Calculated properties

Within HISS, the (010) facet of Rh6Zn5B in Immm (8.9 Å thick) is found to have a theoretical Eg of 0.00 eV.
Within DFT (r2SCAN), KAu2AsSe4 in I222 is found to have an onset of the high-absorption region (α ≥ 10/μm) of 1.906 eV, an optical reflectivity at a wavelength of 589 nm of 28.63 %, an index of refraction n for 589 nm light of 3.117, a k (589 nm) of 0.720, an index of refraction n for 193 nm light of 2.000 and a k (193 nm) of 1.622.
The (100) facet of TiAlN in I-4m2 (8.3 Å thick) was studied in HSEsol, where its DOS within ~0.2 eV of EF equals 0.360 states/eV per atom.
Within PET-OMat-S (machine-learned potential), CoBiS2 in C2/m is found to have a compression modulus of 84 GPa.